Computed values

cubic Ir7Rh (Fm-3m, no. 225)
functional: GFN1-xTB (tight binding)
longitudinal sound speed in the polycrystalline material: 4.215 km/s
polycrystalline transverse sound velocity: 2.323 km/s
Debye temperature (elastic): 312.1 K

monoclinic ZnCdPbMgTe4 (P2/m, no. 10)
functional: HSE06 hybrid DFT
computed Eg^dir: 1.059 eV

Al2B2AsBi3 (C2)
functional: SevenNet-0 (machine-learned potential)
bulk modulus B: 67 GPa

tetragonal NaBSiS4 (I-4, no. 82)
functional: DFT (PBEsol)
remark: without LO-TO splitting
maximum zone-center phonon frequency (no LO-TO splitting): 641 1/cm

trigonal Pb2MgS3 (P3m1, no. 156)
functional: HSE06 hybrid DFT
crystal density: 4.868 g/cc
average nearest-neighbor distance ⟨dNN⟩: 2.639 Å
unit-cell edge length a: 4.152 Å
lattice constant c: 24.44 Å
average Pb-site bond length (4 nearest neighbors): 2.874 Å

monoclinic ZnSn2CdO4 (Pm, no. 6)
functional: MACE-MPA-0 (machine-learned potential)
mean atomic volume: 16 A^3/atom

zincblende mercury(II) selenide
functional: r2SCAN meta-GGA
unit-cell edge length a: 6.184 Å
crystal density: 7.854 g/cc
average nearest-neighbor distance ⟨dNN⟩: 2.678 Å
shortest Se–neighbor distance in the first coordination shell: 2.678 Å
largest Se–ligand distance in the first coordination shell: 2.678 Å
measured: a = 6.07 Å (zinc blende, 300 K), density 8.25 g/cm³ (300 K)

tetragonal GaPtRhHf (I-4m2, no. 119)
functional: DFT (PBEsol)
remark: without LO-TO splitting
maximum zone-center phonon frequency (no LO-TO splitting): 201 1/cm